Q: What does DFT (PBEsol) give for the aluminum interstitial migrating along the Σ5 (310)[001] symmetric tilt boundary in a bicrystal of CsCl-type RuAl (remark: not checked against measurements)?
A: The migration barrier (along [001]) is 2.02 eV.

Task: estimate the RPBE result for the Al adatom on Al/Ti-terminated Cmmm Al2Ti(010) (ideal cut, lowest-energy termination, with the a axis shorter than b) (remark: the same calculation in r2SCAN missed its lab check on pure metals' adatoms; uses lower magnetic states in which it wasn't relaxed).
Answer: migration barrier (along [100]) 0.40 eV, activation energy of diffusion, formation plus migration (along [100], stoichiometric crystal at 300 °C) 1.27 eV, migration barrier (across [100]) 0.40 eV and activation energy of diffusion, formation plus migration (across [100], stoichiometric crystal at 300 °C) 1.27 eV

Task: estimate the PBEsol on r²SCAN geometries result for W migration by the vacancy mechanism in Mo2C in Pbcn (on Mo's site, paired with a vacancy of Mo, axes a < c < b) (remark: not checked against measurements; activation energies built on it missed their lab check).
Answer: migration barrier (within the (010) plane) 2.83 eV, upper bound on the migration barrier (in all three dimensions) 3.11 eV and top of the highest hop in which the guest moves (above the lowest guest-vacancy pair) 2.83 eV

Q: What does optB86b-vdW on r²SCAN geometries give for tungsten diffusion via vacancies in tantalum mononitride in P-6m2, no. 187 (on Ta's site, paired with a vacancy of Ta) (remark: not checked against measurements; activation energies built on it missed their lab check)?
A: The migration barrier (along [001]) is 3.80 eV, the upper bound on the migration barrier (in all three dimensions) is 4.07 eV and the top of the highest hop in which the guest moves (above the lowest guest-vacancy pair) is 1.95 eV.

Task: estimate the DFT (r2SCAN) result for molybdenum diffusion via vacancies in diniobium nitride in P-31m, no. 162 (on Nb's site, paired with a vacancy of Nb) (remark: not checked against measurements; a lower path may be missing; activation energies built on it missed their lab check).
Answer: migration barrier (within the (001) plane) 3.23 eV and top of the highest hop in which the guest moves (above the lowest guest-vacancy pair) 3.23 eV

Q: What does DFT (r2SCAN) give for copper diffusion via vacancies in iridium dioxide in P42/mnm, no. 136 (on Ir's site, paired with a vacancy of Ir) (remark: not checked against measurements; a structure wasn't relaxed in its final electronic state; activation energies built on it missed their lab check)?
A: The migration barrier (along [001]) is 4.66 eV, the upper bound on the migration barrier (in all three dimensions) is 4.79 eV and the top of the highest hop in which the guest moves (above the lowest guest-vacancy pair) is 2.14 eV.

Task: estimate the DFT (PBEsol) result for Y migration by the vacancy mechanism in alpha-Al2O3 in R-3c (path: the lowest for long-range travel, on Al's site, paired with a vacancy of Al, charge -3) (remark: not checked against measurements).
Answer: migration barrier 2.35 eV

Q: What does DFT (PBEsol) give for the Ru vacancy on hcp Ru(10-11) (in a larger cell of 144 sites, ideal cut, lowest-energy termination) (remark: the same calculation in r2SCAN missed its lab check on pure metals' adatoms)?
A: The migration barrier (along [010]) is 1.17 eV and the migration barrier (across [010]) is 1.57 eV.

Task: estimate the DFT (r2SCAN) result for migration of the beryllium interstitial in baddeleyite-type hafnium dioxide (path: the lowest for long-range travel along one line, charge +2) (remark: not checked against measurements).
Answer: migration barrier 0.60 eV

Task: estimate the DFT (r2SCAN) result for Ir vacancy hopping along the symmetric Σ3 (112)[1-10] tilt boundary in CsCl-structure IrAl (remark: not checked against measurements).
Answer: migration barrier (along [1-10]) 3.88 eV, migration barrier (along [11-1]) 4.09 eV, migration barrier in the easiest direction minus the bulk's -0.90 eV and migration barrier in the easiest direction minus the bulk's, plus the segregation energy -0.73 eV

Q: What does DFT (r2SCAN) give for migration of the carbon interstitial in 3C-gallium(III) phosphide (path: the lowest for long-range travel, charge 0) (remark: not checked against measurements)?
A: The migration barrier is 0.83 eV, the migration volume (positive if pressure raises the barrier) is -0.5 Å³, the slope of the migration barrier with tensile biaxial strain in the (001) plane (minimum over orientations) is -117 meV/%, the slope of the migration barrier with tensile biaxial strain in the (001) plane (maximum over orientations) is 99 meV/%, the slope of the migration barrier with tensile strain under uniaxial stress along [110] (minimum over orientations) is -82 meV/% and the slope of the migration barrier with tensile strain under uniaxial stress along [110] (maximum over orientations) is 77 meV/%.

Q: What does DFT (r2SCAN) give for molybdenum-vacancy-assisted migration of molybdenum-site nickel in body-centered cubic molybdenum (path: the lowest for long-range travel)?
A: The migration barrier is 1.29 eV.

Task: estimate the DFT (r2SCAN) result for interstitial Pt in Pt2Al3 in P-3m1 (remark: this method missed its lab check on diffusion in compounds).
Answer: migration barrier (in the basal plane) 2.31 eV and activation energy of diffusion, formation plus migration (in the basal plane, stoichiometric crystal at 300 °C) 3.79 eV

Q: What does DFT (r2SCAN) give for Zr migration by the vacancy mechanism in NiAl in Pm-3m (on Al's site, paired with a vacancy of Al) (remark: not checked against measurements; an upper bound; activation energies built on it missed their lab check)?
A: The migration barrier (in all three dimensions) is 2.31 eV and the top of the highest hop in which the guest moves (above the lowest guest-vacancy pair) is 1.09 eV.

Q: What does PBEsol on r²SCAN geometries give for migration of the cobalt interstitial in divanadium nitride in P-31m, no. 162 (remark: not checked against measurements)?
A: The migration barrier (within the (001) plane) is 1.77 eV, the migration barrier (in all three dimensions) is 2.15 eV and the solution energy at the highest saddle (against bulk Co) is 5.06 eV.

Q: What does DFT (PBEsol) give for titanium-vacancy-assisted migration of titanium-site gallium in hcp titanium (path: the lowest for long-range travel within one plane)?
A: The migration barrier is 0.79 eV.